InGaZnO$_4$ (amorphous), Ga atom (neighbours O at 1.82, 1.83 and 1.85 Å; H at 1.63 Å; nearest metal Zn at 2.70 Å; 1.63 Å from the defect) at an O vacancy holding two H (charge +2; as one H on metal and a hydroxyl; the missing O was bonded to 1 In, 1 Ga and 1 Zn; nearest metals Zn at 1.9 Å, Ga at 2.0 Å, In at 2.5 Å, Ga at 2.7 Å and Ga at 3.1 Å)
functional: HSE06 on r²SCAN geometries
remark: such values missed their lab check; a learned potential made the glass
nuclear quadrupole coupling constant C_Q of ⁷¹Ga: -13.3 MHz
asymmetry parameter η of the electric field gradient tensor: 0.36

amorphous multicomponent oxide with In, Ga and Zn cations in a mole ratio of 2:2:1, Ga atom (bonded to 4 O at 1.83 to 1.93 Å), sample 2, generated by quenching, no defect introduced
functional: r²SCAN
remark: such values missed their lab check; a learned potential made the glass
nuclear quadrupole coupling constant C_Q of ⁷¹Ga: 16.9 MHz
asymmetry parameter η of the electric field gradient tensor: 0.49

amorphous oxide of In and Ga in the atomic ratio 1:5, Ga atom (bonded to 4 O at 1.83 to 1.97 Å), sample 2, generated by quenching, no defect introduced
functional: LAK on r²SCAN geometries
remark: such values missed their lab check; a learned potential made the glass
nuclear quadrupole coupling constant C_Q of ⁷¹Ga: 18.5 MHz

amorphous Ga2O3, Ga atom (bonded to 5 O at 1.85 to 2.24 Å), defect-free, quenched sample 3
functional: LAK on r²SCAN geometries
remark: such values missed their lab check; a learned potential made the glass; the sign means little, as η is near 1
nuclear quadrupole coupling constant C_Q of ⁷¹Ga: -16.0 MHz